First-principles data

crystal  symmetry  functional  E_f [eV/atom]
NaRh2AsO6  C2/m  DFT (r2SCAN)  -1.27